Formula & Symmetry & Case & Method & Result & observed \\
\hline
RhMnSi & P-62m, No. 189 & - & PBE & average volume per atom 13.8 A^3/atom & - \\
TiRh2Be & P4/mmm & - & r2SCAN & magnetic moment per atom 0.00 μB/atom & - \\
SnPdTi & Pnma, No. 62 & spin-paired calculation & r2SCAN & E$_f$ -0.49 eV atom⁻¹ & - \\
Th$_3$B$_2$C$_3$ & P2/m, No. 10 & - & PBEsol & crystallographic density D$_x$ 10.13 g/cm³; density of states at the Fermi energy 0.33 per eV per atom & density = 9.94 g/cm³ (from unit cell) \\
CuPb$_2$Ge$_2$O$_7$ & C2/c, No. 15 & - & r2SCAN & crystallographic density D$_x$ 6.38 g/cm³; cohesive energy (E$_{coh}$) 4.54 eV atom⁻¹ & - \\
KLaSiS4 & P21 & - & r2SCAN & shear modulus of elasticity 13 GPa; Young's modulus of elasticity 33 GPa & - \\
PtCs$_2$O$_2$ & Cmcm, No. 63 & - & PBE & average volume per atom 26.0 A^3/atom & - \\
Co$_4$I$_3$Br$_9$ & R-3, No. 148 & - & HSE06 & theoretical smallest direct gap 2.23 eV; bandgap calculated with spin–orbit coupling (SOC) 1.90 eV & - \\
K2AgH3 & Cmce & - & r2SCAN & crystallographic density D$_x$ 2.82 g/cm³; signed distance to the hull of all other phases (positive above) -15 meV atom⁻¹; cohesive energy (E$_{coh}$) 2.14 eV atom⁻¹ & - \\
Co$_2$CuO$_4$ & Fd-3m, No. 227 & - & PBE & bulk elastic modulus 196 GPa & - \\
Zn$_4$N$_2$ICl & Pc, No. 7 & - & PBE & average volume per atom 19.2 A^3/atom & - \\
Mo$_3$Mg$_2$F$_{15}$ & P2/m, No. 10 & - & PET-OMat, harmonic (on a structure that the potential relaxed and DFT didn't) & MLIP-predicted lowest ω$_{opt}$(Γ) (< 0 if imaginary) 48 cm-1; MLIP highest zone-center phonon frequency without the non-analytical correction 621 cm-1; lowest phonon frequency at cell-doubling wavevectors from a machine-learning potential (negative if imaginary) -92 cm-1; frequency of the most unstable phonon mode with a machine-learned interatomic potential (negative, or 0 if all modes are stable) -92 cm-1; highest phonon wavenumber calculated with a machine-learning force field 700 cm-1 & - \\